First-principles data

1. monoclinic Mg4Zn4S7Se (#6), neutral Va_Zn (site 3 of 4), supercell size: 32 atoms, reference: pure elements: MACE-MPA-0 (machine-learned potential) ΔEf 3.8 eV
2. orthorhombic BaPd2Ga (#59), neutral Ba_i, supercell size: 32 atoms, reference: pure elements: r²SCAN ΔEf 1.8 eV
3. ScZn2 (P6/mmm), neutral Sc vacancy, 36-atom cell, Sc-rich: LDA ΔEf 2.8 eV
4. tetragonal NbWGe2Si2 (#99), neutral Va_Nb, supercell size: 24 atoms, reference: pure elements: GGA-PBEsol ΔEf 4.1 eV
5. monoclinic Ba8Pt2Pd3 (#12), neutral Pd_Pt, supercell size: 26 atoms, reference: pure elements: optB88-vdW (remark: doubtful: it includes the strain energy of another functional's geometry) ΔEf 0.7 eV
6. tetragonal W2RuPt (#139), neutral Pt_W, supercell size: 32 atoms, reference: pure elements: PET-OMat-S (machine-learned potential) ΔEf 0.2 eV
7. trigonal CsSrBiBr6 (#149), neutral Va_Br, supercell size: 27 atoms, reference: pure elements: GGA-PBEsol ΔEf 2.7 eV
8. tetragonal Mg6In2N (#123), neutral Ne_i, supercell size: 36 atoms, reference: pure elements: r²SCAN ΔEf 2.7 eV
9. H3OBr, neutral Va_Br in a sheet, supercell size: 35 atoms, reference: pure elements: r2SCAN+D3(BJ)-ATM ΔEf 4.0 eV
10. tetragonal BaTa5O8 (#83), neutral Va_Ta (4-fold site), supercell size: 28 atoms, reference: pure elements: GGA-PBEsol ΔEf 3.9 eV
11. tetragonal Ti5MoCu2 (#139), neutral Va_Ti (next to 2 Cu, 4 Mo and 8 Ti), supercell size: 32 atoms, reference: pure elements: r²SCAN ΔEf 1.4 eV
12. tetragonal YCu4Zn2 (#139), neutral Va_Cu, supercell size: 28 atoms, reference: pure elements: TM (remark: doubtful: it includes the strain energy of another functional's geometry) ΔEf 1.0 eV
13. BaAlGeF (P4/nmm), neutral Ba interstitial, 32-atom cell, from the pure elements: GGA-PBEsol (remark: doubtful) ΔEf 2.8 eV
14. trigonal AgAl5 (#156), neutral Va_Al (site 2 of 10), 48-site supercell, μ_Al at the Al-rich limit: r2SCAN+SOC (remark: doubtful: it includes the strain energy of another functional's geometry) ΔEf 0.4 eV
15. hexagonal FeCo5Ge3 (#193), neutral Ge_Co (14-fold site), supercell size: 36 atoms, reference: pure elements: r²SCAN (remark: doubtful: the cells may differ in a second way, such as a distortion that only some of them made, so their differences needn't come from the stated change) ΔEf -0.3 eV
16. Ni2Cu13 (P-1), neutral Cu-on-Ni antisite, 30-atom cell, Cu-rich: HSE (remark: doubtful: it includes the strain energy of another functional's geometry) ΔEf 0.1 eV
17. rhombohedral Ag4Al3 (#160), neutral Va_Ag (site 4 of 4), 28-site supercell, μ_Al at the Al-rich limit: HSE (remark: doubtful: it includes the strain energy of another functional's geometry) ΔEf 0.8 eV
18. tetragonal TiNi2Ga (#123), neutral Ga_Ni, supercell size: 32 atoms, reference: pure elements: vdW-DF2 (remark: doubtful: it includes the strain energy of another functional's geometry) ΔEf 1.6 eV
19. tetragonal Sc2Ru4GaAl (#123), neutral Ru_Sc (site 1 of 2), supercell size: 32 atoms, reference: pure elements: GGA-PBEsol ΔEf 1.7 eV
20. ZrCd (P4/nmm), neutral Cd vacancy, 36-atom cell, Cd-rich: MS-B86bl (remark: doubtful: it includes the strain energy of another functional's geometry) ΔEf 1.3 eV
21. tetragonal VMnIr2 (#123), neutral Va_Ir, supercell size: 32 atoms, reference: pure elements: GGA-PBEsol (remark: doubtful) ΔEf 3.4 eV
22. Ga8Te3Se4S (Pm), neutral S-on-Te antisite (site 2 of 3), 32-atom cell, from the pure elements: HSE06+D3(BJ) (remark: doubtful: it includes the strain energy of another functional's geometry) ΔEf -0.7 eV
23. monoclinic In7GaP7As (#6), neutral Va_In (site 5 of 7), supercell size: 32 atoms, reference: pure elements: r²SCAN ΔEf 4.4 eV
24. orthorhombic Ni8Sn2Sb (#71), neutral Va_Sn, supercell size: 33 atoms, reference: pure elements: r2SCAN+rVV10 ΔEf 3.5 eV